rhombohedral GaAlB3N5 in No. 160 by DFT-HSE06 → theoretical band gap 3.66 eV
orthorhombic WNi2 intermetallic in No. 71, ε_biax = +2% in the (001) plane by r²SCAN+rVV10 → volume 12.3 Å³/atom
cubic titanium copper silicide TiCu2Si in No. 216 by HISS → theoretical band gap 0.00 eV
rhombohedral ordered In0.4Al0.6N in No. 160, ε_biax = -1% in the (0001) plane by DD-RSH-CAM → theoretical smallest direct gap 2.480 eV
monoclinic VB2F8 in No. 12 by TASK → theoretical band gap 2.75 eV
Zr3S2Se4 in R3, +2% uniaxial strain along [0001], other dimensions held by r²SCAN+D3(BJ) → lowest optical phonon at the zone centre (negative if imaginary) 64.39 cm⁻¹
orthorhombic TbSBr in No. 59 by LDA (VWN) (remark: not the ground state) → net magnetic moment 2.00 μB/atom
monoclinic SrCaLi2HfSe5 in No. 8 by DFT-HSE06 → mean distance from Sr to its 7 nearest neighbours 3.164 Å, mean distance from Ca to its 7 nearest neighbours 3.076 Å